{"formula": "bare TiN(100)", "case": "surface Ti atom (bonded to 5 N, and to Cl of the adsorbate; level with the adsorbate-free surface's top heavy atom; one of 4 alike) beside intact adsorbed ZrCl4, coverage 0.86 per nm²", "xc": "PBEsol ΔSCF on r²SCAN+rVV10 geometries", "remark": "its lab check passed, but had no case like this; its calibration, in a metal, may not carry over", "core-level Ti 2p3/2 binding energy (from the Fermi level, calibrated to one measured line) [eV]": 454.82}